Simulation summary

ZrNbN₂ (#227); revTPSS (remark: doubtful: it includes the strain energy of another functional's geometry); ΔHf: -1.48 eV/atom
Zr₂SiN₄ (#6); PW91 (remark: doubtful: it includes the strain energy of another functional's geometry); ΔHf: -1.15 eV/atom
PbRuN₂ (#160); PBE (remark: doubtful: it includes the strain energy of another functional's geometry); ΔHf: 0.64 eV/atom
HfMoCN (#156); PBEsol; ΔHf: -0.58 eV/atom
TiTaAl₂ (#123); PBE; ΔHf: -0.32 eV/atom
VSiC2 (P3m1); PET-OMat-S (machine-learned potential); ΔHf: 0.03 eV/atom
EuPbS₂ (#166); SevenNet-0 (machine-learned potential); ΔHf: -1.34 eV/atom
BAl₂N₂As (#119); PET-OMAD-S (machine-learned potential); ΔHf: -0.46 eV/atom
TaNbMo2Al12 (Pmmm); PBEsol; ΔHf: -0.32 eV/atom
SiGe₅N₈ (#6); r2SCAN (remark: doubtful: it includes the strain energy of another functional's geometry); ΔHf: -0.35 eV/atom
Al3B5N8 (Imm2); vdW-DF-C09 (remark: doubtful: it includes the strain energy of another functional's geometry); ΔHf: -1.06 eV/atom
Ba₂Ag₂CSe (#187); PBE (remark: doubtful: it includes the strain energy of another functional's geometry); ΔHf: -0.07 eV/atom
VSSe (#187); r2SCAN (remark: doubtful: it includes the strain energy of another functional's geometry); ΔHf: -0.91 eV/atom
GaAlNP (P3m1); PET-OMAD-S (machine-learned potential); ΔHf: -0.42 eV/atom
CoNi₂Al₂ (#139); r2SCAN (remark: doubtful: it includes the strain energy of another functional's geometry); ΔHf: -0.49 eV/atom
CdCoS2 (R3m); LDA (remark: doubtful); ΔHf: -0.39 eV/atom